Calculated properties

According to SG4, Se substituting for Te (site 2 of 2) in Mg2Cd2STe3 (C2) (1 in 12) has a calculated largest spacing between adjacent energy levels near the Fermi level of 1.348 eV and a calculated gap between the highest occupied and lowest unoccupied levels of 1.348 eV.